* Ge-I, Sb at a substitutional site next to H at an interstitial site, at the measured lattice, charge 0, atom: Sb with 4 Ge at 2.62 to 3.03 Å, part of the defect: r2SCAN ΔSCF (remark: such values missed their lab check, which had only other elements; one k-point can split like atoms by about 0.3 eV) Sb 3d core-level binding energy shift relative to substitutional Sb on the Ge site in charge state +1 -0.80 eV, initial-state contribution to the Sb 3d core-level shift relative to substitutional Sb on the Ge site in charge state +1 -0.81 eV, core-hole screening contribution to the Sb 3d binding-energy shift with respect to substitutional Sb_Ge with charge +1 0.01 eV
* the aqueous equilibrium [Hg(C2H7NO)(H2O)3]²⁺ ⇌ [Hg(C2H7NO)(OH)]⁺ + 2 H2O + H⁺, ligand, in any protonation state: ethanolamine: r2SCAN-D4/SMD//B3LYP-D4 with no outer waters and a literature proton hydration energy (remark: the same calculation in ωB97M-V/SMD missed its lab check; the method's mean absolute error on like measurements is 4.0 log units) pKa (25 °C) -5.0
* Tl-doped Si3Ge (P-4m2, 2.08% of Si sites substituted, 7.5×10²⁰ cm⁻³), ordered (non-random) alloy, ordered array of neutral dopants, site adjacent to 2 Si and 2 Ge atoms, undoped-host r2SCAN cell, site point group C2v, SOC off: HSE06 on r2SCAN geometries (remark: not checked against measurements; another form is close in energy, and other methods may prefer it; the band is ill-defined at some k-points; the mass is rough, as the band is strongly mixed) zone-folding-corrected Fermi velocity ratio v_F(doped)/v_F(undoped band) 0.97
* zircon-type HfSiO4, B-for-Si substitution next to a P-for-Si substitution, charge +1, spin 1/2, about Cs symmetry, nucleus: Hf with 8 O at 2.06 to 2.32 Å, 2.32 Å from the atom with the most spin: DD-PBE0 on HSE06 geometries net unpaired spin inside the atomic Voronoi polyhedron -0.006 electrons
* ordered Mg0.5Zn0.5O (Pmc21), Cl at an interstitial site, chemically ordered alloy: HSE06 (remark: a lower state may be missing; the host's gap may be too narrow; the guest may have taken a host atom's site; this method missed its lab check) trap level E_t − E_v (+/−) 2.47 eV, trap depth E_c − E_t (+/−) 1.39 eV
* V2N (P-31m), C_i diffusion, C kicks out N and occupies its site en route, parallel to [001], the direction of fastest transport, in 1 bar CH4 + 1 bar H2, dilute-solution approximation, ignoring compound precipitation: r2SCAN+rVV10 + harmonic transition-state theory on rescaled r2SCAN geometries and vibrations (remark: not checked against measurements; the lowest interstitial has a host atom off its site, which may take a high barrier to reach; in the undisturbed crystal it would dissolve less, bind to vacancies more strongly and perhaps move faster; one saddle of the network is mostly a move of host atoms, with an assumed prefactor; beyond the dilute limit, so only a formal value) log10 permeability in atoms/(m·s) at 400 °C 2.6, log10 permeability in atoms/(m·s) at 800 °C 12.1
* uncovered (110) surface of GeO2 with the rutile structure, ordered monolayer of the phosphonic acid C10H6F17O3P (R-PO(OH)2 → RPO3H* + H*, R = 1H,1H,2H,2H-perfluorodecyl, H* on a surface anion), grafting density 2.8 molecules/nm², 1 per simulation cell: r2SCAN+rVV10 on rev-vdW-DF2 geometries (remark: this kind of calculation missed its lab check; sensitive to the slab's thickness; such changes were mostly too negative) vacuum level shift ΔE_vac on coating, excluding band bending -0.97 eV
* B3-type ZnO:La with cation-site occupancies of 4.17% La and 2.08% compensating vacancies, fully relaxed Zn45La2O48 supercell, one special quasi-random structure: r²SCAN (remark: not checked against measurements) cell parameter a 4.574 angstrom